First-principles data

[vdW-DF-cx] uranium trisilicide (USi3) in No. 221: formation energy from the elements = -0.4 eV/atom [measured: formation enthalpy -130.6 kJ/mol, or -0.3384 eV/atom (298 K)]
[r²SCAN+rVV10] CsSc(SeO3)2 in Pnma: formation energy from the elements = -1.9 eV/atom